Computed values

According to DFT (LDA), trigonal ordered Mg0.5Hg0.5S (P3m1) has a volume of 23.6 Å³ per atom.